DFT results

## insertion of SiHBr into the H3Ge–NH2 bond
MP2 (Psi4) results
binding energy Eb of the complex: 113.89 kJ/mol
insertion TS energy relative to isolated reactants: -47.36 kJ/mol
ΔEr: -274.27 kJ/mol

## insertion of SiHCl into the H3Ge–OH bond
r2SCAN (Psi4) results
binding energy Eb of the complex: 80.78 kJ/mol
insertion TS energy relative to isolated reactants: -67.63 kJ/mol
ΔEr: -295.87 kJ/mol

## formation of H3Si–SiH(NH2)–Cl by insertion of SiH(NH2) into H3Si–Cl
MP2 (Psi4) results
binding energy Eb of the complex: 7.40 kJ/mol
insertion TS energy relative to isolated reactants: 29.57 kJ/mol
ΔEr: -170.51 kJ/mol

## insertion of SiH(NH2) into the H3Si–PH2 bond
CCSD(T) at the basis limit results
binding energy Eb of the complex: 14.91 kJ/mol
insertion TS energy relative to isolated reactants: 44.65 kJ/mol
ΔEr: -151.45 kJ/mol

## insertion of Si(SH)(NH2) into the H3Ge–NHSiH3 bond
OrbMol (a learned potential, on PBE0 structures) results
binding energy Eb of the complex: 21.79 kJ/mol
insertion TS energy relative to isolated reactants: 26.02 kJ/mol
ΔEr: -183.63 kJ/mol

## insertion of SiH(SiH3) into the H3Sn–PH2 bond
OrbMol (a learned potential, on PBE0 structures) results
binding energy Eb of the complex: 110.18 kJ/mol
insertion TS energy relative to isolated reactants: -50.54 kJ/mol
ΔEr: -235.25 kJ/mol

## formation of H3Si–SnHCl–I by insertion of SnHCl into H3Si–I
ωB97M-V (Psi4, def2-TZVPD, basis: def2-QZVPPD, spin orbit: True) results
binding energy Eb of the complex: 40.54 kJ/mol
ΔEr: -81.73 kJ/mol

## formation of ClH2Si–GeHCl–Cl by insertion of GeHCl into ClH2Si–Cl
ωB97M-V (PySCF) results
binding energy Eb of the complex: 26.98 kJ/mol
ΔEr: -69.70 kJ/mol

## the insertion of SnHF into H3Si-PH2
OrbMol (a learned potential, on PBE0 structures) results
binding energy Eb of the complex: 53.66 kJ/mol
insertion TS energy relative to isolated reactants: 116.43 kJ/mol

## insertion of Al(SiH3) into the H3Si–AsH2 bond
r2SCAN (PySCF) results
binding energy Eb of the complex: 51.22 kJ/mol
insertion TS energy relative to isolated reactants: -5.05 kJ/mol
ΔEr: -177.32 kJ/mol

## the insertion of SiF2 into H3Ge-OSiH3
CCSD(T) at the basis limit results
binding energy Eb of the complex: 42.78 kJ/mol
insertion TS energy relative to isolated reactants: -12.54 kJ/mol
ΔEr: -251.74 kJ/mol

## formation of ClH2Si–GeCl2–Cl by insertion of GeCl2 into ClH2Si–Cl
OrbMol (a learned potential, on PBE0 structures) results
binding energy Eb of the complex: 22.97 kJ/mol
ΔEr: -29.19 kJ/mol